Calculated properties

Task: estimate the DFT-r2SCAN result for a vacancy on the C site near the SiO₂-on-4H-SiC(11̄00) interface (2.1 Å into the 4H-SiC from interface 2, at a site bonded to 4 Si, Fermi level at the VBM of 4H-SiC, against graphite) (remark: one site in one model; not checked against measurements).
Answer: formation energy of the 0 charge state 4.73 eV, formation energy of the -1 charge state 6.92 eV and formation energy of the -2 charge state 9.45 eV

Task: estimate the harmonic transition-state theory on rev-vdW-DF2 result for the reaction Ru(EtCp)(dmpd)* + H* → Ru(dmpd)* + EtCpH* on Ru(10-11) (EtCpH: 1-ethylcyclopentadiene, dmpd: 2,4-dimethylpentadienyl) (remark: this method missed its lab check on barriers; the path may rise further; only an estimate, as no saddle converged).
Answer: base-10 logarithm of the per-site forward rate constant in s⁻¹ at 200 °C and unit coverages 1.1, base-10 logarithm of the per-site forward rate constant in s⁻¹ at 300 °C and unit coverages 3.4, base-10 logarithm of the per-site forward rate constant in s⁻¹ at 400 °C and unit coverages 5.0 and log10 of the backward rate constant in site⁻¹ s⁻¹ at 300 °C and unit coverages -19.9

Task: estimate the rev-vdW-DF2 result for the band of the rock of CH3 bonded to Si (mixed with the antisymmetric Si-C stretch of CH3 bonded to Si; the 3rd highest in wavenumber of 3 such; one mode per cell) at the reacting site before the step O-H* + O-SiMe2(NMe2)* → (O)2SiMe2* + HNMe2 (earlier: SiMe2(NMe2)2 binds at O-H and loses NMe2 as HNMe2) on amorphous InGaZnO₄ with 6.9 OH/nm² (1.2 nm² cell) (remark: not checked against measurements; one small patch, and a learned potential made the glass).
Answer: IR intensity per cell with the field normal to the surface 0.4 km/mol

Task: estimate the transition-state theory on CCSD(T)//PBE0-D3(BJ) result for the gas-phase reaction HfEt(OMe)3 → HfH(OMe)3 + C2H4 (remark: not checked against measurements).
Answer: decadic logarithm of k∞ in s⁻¹ at a temperature of 300 °C -1.5 and decadic logarithm of k∞ in s⁻¹ at a temperature of 400 °C 0.6

Q: What does DFT-r2SCAN give for Ge at the coincidence interface of Ru(0001) with O-terminated α-quartz SiO2(0001) (one solute atom per 0.82 nm², matched at 13:4 surface cells, rotated by 13.9°, SiO2 strained by -0.9% and -0.9%) (remark: not checked against measurements; an idealized interface, with no sites tried inside the SiO2)?
A: The E_seg at the most favorable segregation site, relative to a substitutional site in bulk Ru (negative if bound) is -1.12 eV.

Q: What does LAK on r2SCAN geometries give for an H on metal at an O vacancy holding one H (charge +1) in amorphous oxide of In and Zn in the atomic ratio 1:2 (remark: such values missed their lab check, which had only other elements; a learned potential made the glass; some sites include a lasting rearrangement of the glass)?
A: The magnitude of the ²H NQCC C_Q, 21-site average is 0.049 MHz, the ²H quadrupole coupling e²qQ/h (C_Q), smallest magnitude among 21 sites is 0.029 MHz, the largest absolute ²H quadrupole coupling constant C_Q among 21 sites is 0.066 MHz, the 1σ spread in the magnitude of C_Q(²H) across 21 sites is 0.010 MHz, the average of abs(C_Q) for hydrogen-2 over the 4 sites where it is bound to 1 In and 1 Zn is 0.048 MHz and the average of abs(C_Q) for hydrogen-2 over the 4 sites where it is bound to 1 In and 2 Zn is 0.042 MHz.

Q: What does ωB97M-V/SMD//B3LYP-D4 give for the second transition state of NH₃-aided water attack on the SiGe model cluster SiH₃-GeH₃ in aqueous solution (Si–Ge cleavage pathway) (3 further explicit waters, etchant at 1 mol/L, direct path with no adduct; at this point: H transfer)?
A: The partial charge on the central Si from IAO population analysis is 1.01 e and the q_IAO(leaving Ge) is -0.12 e.

Task: estimate the DFT-r2SCAN result for an ordered alloy with oxygen at a site fraction x = 1/16 on the germanium sublattice of germanium (Ge) (Fd3̄m) (neutral Ge15O cell of symmetry Imm2).
Answer: average lattice parameter a referred to the host unit cell 5.748 Å, mean b-axis length of the host's cell 5.615 Å, average c-axis length normalized to the host unit cell 5.615 Å and average cell angle ⟨α⟩ in the parent-cell basis 88.80 degrees

Task: estimate the r2SCAN on HSE06 geometries result for Mn on Si's site in zinc-blende SiGe (F-43m) (an ordered alloy, charge 0, spin 3/2, about C3v symmetry, nucleus: Mn with 4 Ge at 2.45 to 2.51 Å, part of the defect and with the most spin) (remark: may be spin-contaminated; sensitive to the k-mesh).
Answer: spin density integrated over the atom's Voronoi cell 4.068 electrons

Task: estimate the HSE06 on r2SCAN geometries result for an O atom (bonded to 2 Ga and 1 Zn; 3.70 Å from the defect) at interstitial H (charge -1; as a hydroxyl; nearest metals Zn at 2.6 Å, In at 2.6 Å, Ga at 2.6 Å, Zn at 2.6 Å and Ga at 2.7 Å) in amorphous In-Ga-Zn-O (In:Ga:Zn = 5:1:3) (remark: such values missed their lab check; a learned potential made the glass; it may ionize in a larger cell; metals trap two of the electrons, and in HSE06 such forms are almost never as stable as charge +1; includes a lasting rearrangement of the glass).
Answer: ¹⁷O C_Q 3.42 MHz

Task: estimate the binary-encounter-Bethe (BEB) theory on G0W0 levels//ωB97X-D3(BJ) result for gaseous TiCl3(dmp) (name: trichloro(3-dimethylaminopropyl)titanium) (remark: not checked against measurements).
Answer: peak value of the total electron ionisation cross-section Q_ion 30.8 Å² and electron impact energy at maximum σ_ion 72 eV

Q: What does PBEsol on r2SCAN+rVV10 geometries give for t-BaTiO₃(001) (space group P4mm) between VN(001) electrodes in short circuit (16 cation planes thick, ending in TiO2 below and BaO above, rock-salt VN strained to fit the film, abrupt single-domain model, polarized toward the top interface) (remark: not checked against measurements; carriers spilled into the film in r2SCAN+rVV10, so barriers and fields reflect a pinned band edge, not the interface)?
A: The through-thickness electric field in the film (positive along P, negative against it) is 0.3 MV/cm.

Task: estimate the rev-vdW-DF2 result for Ni(iPr-amd)2 adsorbed on Ni/Si-terminated NiSi(111) precovered with 1.3 N(CH3)2 per nm² (1.54 nm² cell, iPr-amd: N,N'-diisopropylacetamidinate) (remark: the layer rearranges into a higher form than its reference, and a lower one may exist).
Answer: sum of net atomic Bader charges over the adsorbate -1.39 e, adsorption-induced work function change -0.92 eV and highest adsorbate normal-mode frequency (harmonic approximation) 3055 cm⁻¹

Q: What does LAK on r2SCAN geometries give for an H atom (of a hydroxyl; nearest O at 1.008 and 1.65 Å; its O has Zn at 1.90 Å (which has 4 O), Zn at 2.06 Å (4 O), In at 2.32 Å (6 O)) at interstitial H (charge +1; as a hydroxyl; nearest metals Zn at 2.4 Å, Zn at 2.6 Å, Zn at 2.8 Å, Ga at 2.9 Å and In at 3.0 Å) in amorphous In-Ga-Zn-O (In:Ga:Zn = 1:1:2) (remark: such values missed their lab check, which had only other elements; a learned potential made the glass; includes a lasting rearrangement of the glass)?
A: The C_Q(²H) is 0.176 MHz and the electric field gradient asymmetry parameter is 0.02.

Task: estimate the LAK on r2SCAN geometries result for ZnO:Re (P63mc, [Re] = 1.2×10²¹ cm⁻³, 2.78% of Zn sites) (periodic array of neutral dopants, at the undoped r2SCAN lattice, site symmetry 1, no spin-orbit coupling) (remark: not checked against measurements; another form is close in energy, and other methods may prefer it; one dopant per cell can't show mixed charge states).
Answer: no. of free carriers per dopant (host conduction or valence band) 0.00

Task: estimate the harmonic transition-state theory on RPBE//rev-vdW-DF2 result for Si₃H₈* → SiH₃SiH₂SiH₂* + H* on Si-precovered Co/Si-terminated CoSi(100) (13.7 Si/nm²) (1.17 nm² cell) (remark: the reactant is unbound in this method, so this means little).
Answer: decadic logarithm of the forward rate coefficient in s⁻¹ at 200 °C 3.3, decadic logarithm of the forward rate coefficient in s⁻¹ at 300 °C 4.7 and decadic logarithm of the forward rate coefficient in s⁻¹ at 400 °C 5.8

Q: What does ωB97X-D3(BJ) give for gaseous Co(SiCl3)(CO)3?
A: The electric dipole moment is 1.16 D.

Q: What does r2SCAN+rVV10 give for a shorted capacitor of wurtzite AlN (0001) between Ru(0001) electrodes (8 cation planes thick, hcp Ru strained to fit the film, abrupt single-domain model, with 2/3 N added for each outermost cation at its top interface, polarized toward the top interface, planes counted from the interface that the polarization points away from) (remark: not checked against measurements)?
A: The local cation–anion polar displacement normal to the interface at cation plane 1 is 0.56 Å, the local cation–anion polar displacement normal to the interface at cation plane 2 is 0.58 Å, the local cation–anion polar displacement normal to the interface at cation plane 3 is 0.59 Å, the local cation–anion polar displacement normal to the interface at cation plane 4 is 0.58 Å, the local cation–anion polar displacement normal to the interface at cation plane 5 is 0.59 Å and the local cation–anion polar displacement normal to the interface at cation plane 6 is 0.59 Å.

Task: estimate the HSE06 on r2SCAN geometries result for an O atom (neighbours Ga at 1.85 Å (which has 3 O), Zn at 2.00 Å (4 O), Zn at 2.02 Å (4 O), Zn at 2.30 Å (4 O); 2.56 Å from the defect) at an O vacancy holding one H (charge +1; as H on metal; the missing O was bonded to 1 Ga and 3 Zn; nearest metals Ga at 1.7 Å, Zn at 2.0 Å, Zn at 2.3 Å, Zn at 2.4 Å and Zn at 3.4 Å) in amorphous oxide of Ga and Zn in the atomic ratio 1:5 (remark: such values missed their lab check; a learned potential made the glass).
Answer: ¹⁷O C_Q -3.28 MHz and electric field gradient asymmetry parameter 0.60

Q: What does DFT-r2SCAN give for Ta at the coincidence interface of Ru(0001) with N-terminated WC-type TaN(0001) (one solute atom per 1.01 nm², matched at 16:13 surface cells, rotated by 13.9°, TaN strained by 2.2% and 2.2%) (remark: this method missed its lab check; an idealized interface, with no sites tried inside the TaN; the fracture surfaces are metastable)?
A: The Rice-Wang change in work of separation per solute atom, solute on the TaN fracture surface (negative if embrittling) is 0.42 eV and the ΔW_sep/A, solute on the TaN fracture surface is 0.07 J/m².

Q: What does HSE06 on r2SCAN geometries give for AlAs (F-43m) (in uniaxial strain normal to (100), lateral lattice held) (remark: on a coarse k-mesh that may miss the band edges)?
A: The band-gap energy at the highest point of the r2SCAN stress–strain curve is 0.00 eV.

Q: What does ωB97M-V//ωB97X-D3(BJ) (ωB97X-V for some structures) give for the gas-phase ligand exchange MoO(CH3)2Cl2 + Al(CH3)3 → MoO(CH3)3Cl + Al(CH3)2Cl (remark: not checked against measurements)?
A: The 298 K activation enthalpy for the singlet channel measured from the separated-reactant asymptote is -28.7 kJ mol⁻¹.

Q: What does PBEsol on HSE06 geometries give for mercury substituting for hafnium in monoclinic hafnia (P2₁/c) (charge -1, spin 1/2, about C1 symmetry, nucleus: O with 3 Hf at 2.14 to 2.21 Å and 1 Hg at 2.21 Å, 4.36 Å from the atom with the most spin)?
A: The isotropic hyperfine parameter a for ¹⁷O is -24.1 MHz, the anisotropic part b of the ¹⁷O hyperfine interaction (A∥ = a_iso + 2b) is -17.5 MHz, the eQV_zz/h at the ¹⁷O nucleus is -3.53 MHz and the spin density integrated over the atom's Voronoi cell is 0.109 electrons.

Q: What does r2SCAN+rVV10 give for a free-standing Hf₀.₅Zr₀.₅O₂ slab (parent phase: polar orthorhombic Pca21, orientation: (101), cation layers: 8) (polar axis c, Hf and Zr in alternate planes, with 3 × (O replaced by 2 F) on each face per 37 Å² cell) (remark: not checked against measurements; includes the effect of the field from its faces' net charge; it may have no barrier to the lower form; only metastable)?
A: The excess normal force per unit width per face along the 5.04 Å cell edge (positive in tension) is 0.64 N/m, the excess stress per surface transverse to the 5.04 Å cell edge (positive values tensile) is 0.12 N/m and the abs. excess shear stress (per face, along the 5.04 Å cell axis) is 1.58 N/m.